DFT results

formula, space group, system, theory, remark, result
Br6 In1 Tl2 Y1, "R3, #146", "mercury on the indium site, 1 in 4", DFT-HSE06, "doubtful: a missing or small moment may come from starting with too little spin, or none", calculated widest gap near the Fermi level 2.729 eV; calculated gap between filled and empty levels 0.000 eV
Ca1 Ni3 Si2, "P6/mmm, #191", -, DFT-HSE06, -, density of states within about 0.4 eV of the Fermi level 0.421 states/eV per atom
K1 S2 Sm1, "R-3m, #166", "yttrium on the samarium site, 1 in 7", DFT-PBEsol, -, lattice constant a 4.093 Å; lattice constant c 21.60 Å; mean distance from the doped site to its 6 nearest neighbours 2.743 Å; change in volume per atom -0.599 %
As1 La2 Pd4 Sb3, "P-4m2, #115", -, BEEF-vdW, -, density of states within about 0.4 eV of the Fermi level 0.421 states/eV per atom
Mg1 Pb3 S2 Se1 Te1, "P1, #1", -, DFT-r2SCAN, -, mean electron mass 0.26 electron masses
Ag8 Cr1(001) surface, "I4/mmm, #139", 8.1 Å film, DFT-r2SCAN, -, largest spin moment on one atom 4.321 μB
Ba6Pt2Au, P-31m, -, DFT-r2SCAN, -, density of states within about 0.2 eV of the Fermi level 0.630 states/eV per atom
LaScPd2Ga2, P-3m1, "(10-10) surface, 11.5 Å film", r²SCAN+SOC, doubtful, density of states within about 0.2 eV of the Fermi level 0.749 states/eV per atom